Simulation summary

Within r2SCAN, scandium nitride [Fm-3m] (in shear on (001) along [110], other stresses relaxed) is found to have a length of the most stretched Sc–N bond at 0% shear strain of 2.249 angstrom, a length of the most stretched Sc–N bond at 1.4% shear strain of 2.249 angstrom, a length of the most stretched Sc–N bond at 3.5% shear strain of 2.251 angstrom, a length of the most stretched Sc–N bond at 7% shear strain of 2.260 angstrom, a length of the most stretched Sc–N bond at 10.5% shear strain of 2.274 angstrom and a length of the most stretched Sc–N bond at 14% shear strain of 2.296 angstrom.